Simulation summary

We ran r²SCAN on the (210) surface of Ca6HfO8 [Fm-3m] and found that its γ_surf is 1.34 J/m2.
We ran GGA-PBEsol on the PrCr2Si2C (103) surface [P4/mmm] and found that its γ_surf is 2.00 J/m2.